InPdSm (space group P-62m, No. 189) by r2SCAN => wavelength of the reflectance dip 420 nm, minimum reflectance of the dip 42 %
Ba2LaFe2O7 (space group I4/mmm) by r2SCAN+U => wavelength of the reflectance dip 670 nm, minimum reflectance of the dip 11 %
Ca2RhBi2 (space group C2/m) by r2SCAN+rVV10 => wavelength of the reflectance dip 390 nm, minimum reflectance of the dip 35 %
Au2GaBi (space group R-3m) by r2SCAN => wavelength of the reflectance dip 420 nm, minimum reflectance of the dip 70 %
Sn2IrCa2 (space group C2/m, No. 12) by r2SCAN => wavelength of the reflectance dip 540 nm, minimum reflectance of the dip 42 %
AlGa8 (space group P-1, No. 2) by r2SCAN => wavelength of the reflectance dip 630 nm, minimum reflectance of the dip 84 %
GaFeMnCr (space group F-43m, No. 216) by r2SCAN => wavelength of the reflectance dip 430 nm, minimum reflectance of the dip 46 %
PtRhScY (space group P4mm, No. 99) by r2SCAN => wavelength of the reflectance dip 410 nm, minimum reflectance of the dip 29 %
LaNiO3 (space group Pm-3m) by r2SCAN+U => wavelength of the reflectance dip 540 nm, minimum reflectance of the dip 12 %
fcc iron (space group Fm-3m, No. 225) by r2SCAN => wavelength of the reflectance dip 420 nm, minimum reflectance of the dip 47 %
FeCoSr2O6 (space group Cmmm, No. 65) by r2SCAN+U => wavelength of the reflectance dip 520 nm, minimum reflectance of the dip 32 %
VNiTe (space group P-3m1, No. 164) by r2SCAN+rVV10 => wavelength of the reflectance dip 720 nm, minimum reflectance of the dip 41 %
In3Y9C2 (space group P-3m1, No. 164) by r2SCAN => wavelength of the reflectance dip 520 nm, minimum reflectance of the dip 41 %
SnY2As (space group R-3m, No. 166) by r2SCAN+rVV10 => wavelength of the reflectance dip 610 nm, minimum reflectance of the dip 37 %
Y2PbO2 (space group I4/mmm, No. 139) by r2SCAN => wavelength of the reflectance dip 520 nm, minimum reflectance of the dip 10 %
Zr3C2S (space group P63/mmc) by r2SCAN => wavelength of the reflectance dip 410 nm, minimum reflectance of the dip 30 %
Ca2Ir4AlSi3 (space group P-4m2) by r2SCAN => wavelength of the reflectance dip 500 nm, minimum reflectance of the dip 46 %
Mg5Ag4Au (space group P4/mmm) by r2SCAN => wavelength of the reflectance dip 670 nm, minimum reflectance of the dip 70 %
Al3Hf2Si2 (space group C2/m, No. 12) by r2SCAN => wavelength of the reflectance dip 550 nm, minimum reflectance of the dip 52 %
Zr3Te (space group P4/mmm) by r2SCAN => wavelength of the reflectance dip 400 nm, minimum reflectance of the dip 43 %
Ga3ZnPt4Ba2 (space group P-4m2, No. 115) by r2SCAN => wavelength of the reflectance dip 410 nm, minimum reflectance of the dip 39 %
ScLaS2 (space group R3m, No. 160) by r2SCAN => wavelength of the reflectance dip 400 nm, minimum reflectance of the dip 12 %
Ga3RhBa2 (space group P6_3/mmc, No. 194) by r2SCAN => wavelength of the reflectance dip 510 nm, minimum reflectance of the dip 41 %
HgPd3Hf2 (space group P4mm, No. 99) by r2SCAN => wavelength of the reflectance dip 630 nm, minimum reflectance of the dip 41 %